{"formula": "SrCaRu2O6", "sg": "Amm2", "case": "under uniaxial strain of +0.8% in the [001] direction", "xc": "MACE-MPA-0 (machine-learned potential)", "volume [Å³ per atom]": 12.1}
{"formula": "InAlO3", "sg": "R3c", "case": "(11-20)-plane biaxial strain: -0.5%", "xc": "MACE-MPA-0+D3(BJ) (machine-learned potential)", "volume [Å³ per atom]": 10.3}